amorphous SiO₂ surface bearing 4.1 OH groups per nm², bis(ethylbenzene)molybdenum adsorbed on a full inhibitor layer of (dimethylamino)trimethylsilane (bound by SiMe3(NMe2) + H* → SiC3H9* + C2H7N; 2.8 per nm²), less one molecule per cell,, supercell area 1.45 nm², p_gas = 10 Pa / transition-state theory on optB88-vdW//r2SCAN+rVV10 (remark: not checked against measurements; one patch of a glass that a learned potential made; the slab has a lower form; with estimated vibrations) / log10(equilibrium coverage) of the molecularly adsorbed species at 250 °C, as a fraction of sites and with reactions neglected -4.2